Q: What does DFT (r2SCAN) give for a Zn atom (bonded to 4 O; 2.90 Å from the defect) at an O vacancy holding two H (charge +2; as one H on metal and a hydroxyl; the missing O was bonded to 4 Zn; nearest metals Zn at 1.7 Å, Zn at 2.0 Å, Zn at 2.2 Å, Zn at 2.6 Å and In at 3.1 Å) in In-Zn-O in the amorphous phase (In:Zn at. ratio 1:5) (remark: not checked against measurements; a learned potential made the glass; includes a lasting rearrangement of the glass; without the cell's charged background, about 0.2 eV higher per unit of positive charge; with the core hole its sign may differ)?
A: The initial-state Zn 1s binding energy relative to the average for zinc in the defect-free film is 0.56 eV and the initial-state contribution to the Zn 1s binding energy shift, referenced to the same atom with no defect present is -0.01 eV.

Q: What does DFT (r2SCAN) give for a Zn atom (bonded to 5 O; 3.64 Å from the defect) at interstitial H (charge +1; as a hydroxyl; nearest metals In at 2.5 Å, Zn at 2.6 Å, In at 2.6 Å, Zn at 2.7 Å and Zn at 2.8 Å) in a-InGaZnO (In:Ga:Zn = 2:1:3) (remark: not checked against measurements; a learned potential made the glass; without the cell's charged background, about 0.2 eV higher per unit of positive charge; with the core hole its sign may differ)?
A: The initial-state Zn 1s binding energy relative to the average for zinc in the defect-free film is 0.01 eV and the initial-state contribution to the Zn 1s binding energy shift, referenced to the same atom with no defect present is 0.05 eV.

Q: What does DFT (r2SCAN) give for a Zn atom (bonded to 4 O; 2.98 Å from the defect) at an O vacancy (charge +2; the missing O was bonded to 2 Ga and 1 Zn; nearest metals Ga at 2.1 Å, Zn at 2.6 Å, Zn at 3.0 Å, Ga at 3.3 Å and Zn at 3.4 Å) in Ga-Zn-O in the amorphous phase (Ga:Zn at. ratio 1:5) (remark: not checked against measurements; a learned potential made the glass; without the cell's charged background, about 0.2 eV higher per unit of positive charge; with the core hole its sign may differ)?
A: The initial-state Zn 1s binding energy relative to the average for zinc in the defect-free film is 0.23 eV and the initial-state contribution to the Zn 1s binding energy shift, referenced to the same atom with no defect present is 0.34 eV.

Q: What does DFT (r2SCAN) give for a Zn atom (bonded to 4 O; to 5 O without the defect; 3.90 Å from the defect) at interstitial H (charge -1; as H on metal; nearest metals Zn at 1.6 Å, Zn at 1.8 Å, Zn at 2.5 Å, In at 2.9 Å and Zn at 3.3 Å) in In-Zn-O in the amorphous phase (In:Zn at. ratio 1:2) (remark: not checked against measurements; a learned potential made the glass; usually not the lowest form at this charge; without the cell's charged background, about 0.2 eV higher per unit of positive charge; with the core hole its sign may differ)?
A: The initial-state Zn 1s binding energy relative to the average for zinc in the defect-free film is -0.29 eV and the initial-state contribution to the Zn 1s binding energy shift, referenced to the same atom with no defect present is -0.07 eV.

Q: What does DFT (r2SCAN) give for a Zn atom (bonded to 4 O and 1 H; to 4 O without the defect; 2.23 Å from the defect) at interstitial H (charge -1; as H on metal; nearest metals Zn at 1.7 Å, In at 1.9 Å, Zn at 2.2 Å, Zn at 3.3 Å and In at 3.5 Å) in a-InGaZnO (In:Ga:Zn = 5:1:6) (remark: not checked against measurements; a learned potential made the glass; usually not the lowest form at this charge; without the cell's charged background, about 0.2 eV higher per unit of positive charge; with the core hole its sign may differ)?
A: The initial-state Zn 1s binding energy relative to the average for zinc in the defect-free film is 0.01 eV and the initial-state contribution to the Zn 1s binding energy shift, referenced to the same atom with no defect present is -0.06 eV.

Task: estimate the DFT (r2SCAN) result for a Zn atom (bonded to 4 O; 3.11 Å from the defect) at interstitial H (charge +1; as a hydroxyl; nearest metals Zn at 2.4 Å, Zn at 2.4 Å, Zn at 2.6 Å, In at 2.6 Å and In at 2.9 Å) in In-Zn-O in the amorphous phase (In:Zn at. ratio 1:3) (remark: not checked against measurements; a learned potential made the glass; without the cell's charged background, about 0.2 eV higher per unit of positive charge; with the core hole its sign may differ).
Answer: initial-state Zn 1s binding energy relative to the average for zinc in the defect-free film -0.08 eV and initial-state contribution to the Zn 1s binding energy shift, referenced to the same atom with no defect present 0.02 eV

Q: What does DFT (r2SCAN) give for a Zn atom (bonded to 4 O; 3.50 Å from the defect) at interstitial H (charge -1; as a hydroxyl; nearest metals Ga at 2.4 Å, Ga at 2.5 Å, Zn at 2.8 Å, Ga at 2.8 Å and Zn at 3.3 Å) in amorphous Ga-Zn oxide (Ga:Zn = 1:2) (remark: not checked against measurements; a learned potential made the glass; it may ionize in a larger cell; metals trap two of the electrons, and in HSE06 such forms are almost never as stable as charge +1; includes a lasting rearrangement of the glass; without the cell's charged background, about 0.2 eV higher per unit of positive charge; with the core hole its sign may differ)?
A: The initial-state Zn 1s binding energy relative to the average for zinc in the defect-free film is -0.23 eV and the initial-state contribution to the Zn 1s binding energy shift, referenced to the same atom with no defect present is -0.25 eV.

Q: What does DFT (r2SCAN) give for a Zn atom (bonded to 4 O; to 5 O without the defect; 3.42 Å from the defect) at interstitial H (charge -1; as H on metal; nearest metals Zn at 1.7 Å, Zn at 1.7 Å, Ga at 2.6 Å, Ga at 3.0 Å and Zn at 3.4 Å) in Ga-Zn-O in the amorphous phase (Ga:Zn at. ratio 1:1) (remark: not checked against measurements; a learned potential made the glass; the structure isn't a minimum in HSE06; usually not the lowest form at this charge; without the cell's charged background, about 0.2 eV higher per unit of positive charge; with the core hole its sign may differ)?
A: The initial-state Zn 1s binding energy relative to the average for zinc in the defect-free film is 0.43 eV and the initial-state contribution to the Zn 1s binding energy shift, referenced to the same atom with no defect present is 0.27 eV.

Task: estimate the DFT (r2SCAN) result for a Zn atom (bonded to 4 O; 3.68 Å from the defect) at an O vacancy with one H 3.6 Å away (charge -1; as H on metal; the missing O was bonded to 4 Zn; the metals nearest to the vacant site are Zn at 1.6 Å, In at 1.6 Å, Zn at 1.9 Å, Zn at 3.3 Å and Zn at 3.5 Å) in amorphous In-Ga-Zn oxide (In:Ga:Zn = 1:3:6) (remark: not checked against measurements; a learned potential made the glass; metals trap two of the electrons, and in HSE06 such forms are almost never as stable as charge +1; without the cell's charged background, about 0.2 eV higher per unit of positive charge; with the core hole its sign may differ).
Answer: initial-state Zn 1s binding energy relative to the average for zinc in the defect-free film -0.20 eV and initial-state contribution to the Zn 1s binding energy shift, referenced to the same atom with no defect present 0.20 eV

Q: What does DFT (r2SCAN) give for a Zn atom (bonded to 4 O; 3.94 Å from the defect) at an O vacancy with one H 2.2 Å away (charge -1; as H on metal; the missing O was bonded to 3 In and 1 Ga; the metals nearest to the vacant site are Ga at 1.6 Å, In at 2.2 Å, In at 2.5 Å, In at 2.5 Å and Ga at 3.4 Å) in a-InGaZnO (In:Ga:Zn = 2:1:2) (remark: not checked against measurements; a learned potential made the glass; it may ionize in a larger cell; metals trap two of the electrons, and in HSE06 such forms are almost never as stable as charge +1; without the cell's charged background, about 0.2 eV higher per unit of positive charge; with the core hole its sign may differ)?
A: The initial-state Zn 1s binding energy relative to the average for zinc in the defect-free film is -0.39 eV and the initial-state contribution to the Zn 1s binding energy shift, referenced to the same atom with no defect present is 0.07 eV.

Task: estimate the DFT (r2SCAN) result for a Zn atom (bonded to 4 O; 3.67 Å from the defect) at an O vacancy holding two H (charge 0; as two H on metals; the missing O was bonded to 3 In and 1 Zn; nearest metals In at 2.0 Å, In at 2.1 Å, In at 2.4 Å, Zn at 2.7 Å and In at 3.3 Å) in In-Zn-O in the amorphous phase (In:Zn at. ratio 2:1) (remark: not checked against measurements; a learned potential made the glass; with the core hole its sign may differ).
Answer: initial-state Zn 1s binding energy relative to the average for zinc in the defect-free film 0.24 eV and initial-state contribution to the Zn 1s binding energy shift, referenced to the same atom with no defect present 0.07 eV